Calculated properties

HfCo3B2 (P6/mmm)
functional: revPBE
remark: doubtful
mean density of states in a window of roughly ±0.2 eV centred on E<sub>F</sub>: 0.413 states/eV per atom

Mo<sub>3</sub>TiN<sub>4</sub> (P2/m), at the lattice parameters of HfMo<sub>3</sub>N<sub>4</sub>
functional: RPBE
mean density of states in a window of roughly ±0.2 eV centred on E<sub>F</sub>: 0.487 states/eV per atom

MnV<sub>3</sub>NbTa (R3m), (0001)-plane biaxial strain: -2%
functional: PBE
mean density of states in a window of roughly ±0.2 eV centred on E<sub>F</sub>: 0.504 states/eV per atom
strain energy: 11.60 meV atom⁻¹
mean in-plane stress σ<sub>∥</sub> (positive = tensile): -6.226 GPa

B2 nickel monoaluminide (Pm-3m), at 4 GPa
functional: PBE
mean density of states in a window of roughly ±0.2 eV centred on E<sub>F</sub>: 0.403 states/eV per atom
mean Fermi velocity ⟨v<sub>F</sub>⟩: 7.462 10⁵ m/s